formula; symmetry; case; functional; remark; result
NaAgAl2S4; I-4; +1% biaxial strain in the (001) plane; DFT-r2SCAN; without LO-TO splitting; highest zone-center phonon frequency 447 cm⁻¹
LaAu₂Ag₂; I4/mmm, tetragonal; -; DFT-PBEsol; without LO-TO splitting; highest zone-center phonon frequency 154 cm⁻¹
ZrIrLiAl; F-43m, cubic; on the lattice of ZrIrCuAl; DFT-HSE06; without LO-TO splitting; highest zone-center phonon frequency 428 cm⁻¹
ordered Si₀.₅Ge₀.₁Sn₀.₄; R3m, rhombohedral; -; DFT-r2SCAN; -; density of states within about 0.2 eV of the Fermi level 0.022 states/eV per atom
NaLiBe2P2; P-3m1; -; DFT-PBEsol; -; mean electron effective mass 0.40 electron masses
ordered Ga₀.₇₅Al₀.₂₅P₀.₅As₀.₅; R3m, rhombohedral; +3% biaxial strain in the (11-20) plane; GFN1-xTB (tight binding); -; "energy relative to the unstrained cell 15.81 meV/atom; mean in-plane stress, positive in tension 3.585 GPa"
OsGa; Pm-3m, cubic; -; DFT-r2SCAN; -; "density 15.70 g/cm³; mean distance to the nearest neighbour 2.614 Å; lattice constant a 3.018 Å; mean distance from the Os site to its 8 nearest neighbours 2.614 Å"
La3ZnCd; Cmcm; -; DFT-HSE06; -; calculated band gap 0.00 eV
CaNi₂Zn₂; I4/mmm, tetragonal; -; PET-OMat-S (machine-learned potential); -; bulk modulus 81 GPa
Sr₂Mg₂HfScAu₄; C222, orthorhombic; -; PET-OMat-S (machine-learned potential); -; lowest optical phonon at the zone centre (negative if imaginary) 50.69 cm⁻¹
Mg₂Y₃Al; P-3m1, trigonal; -; r²SCAN-L; -; density of states within about 0.2 eV of the Fermi level 0.918 states/eV per atom
ordered Sr₀.₅Ca₀.₅Fe₂Ge₂; Cmmm, orthorhombic; -; optB88-vdW; doubtful: it includes the strain energy of another functional's geometry; formation energy -0.30 eV per atom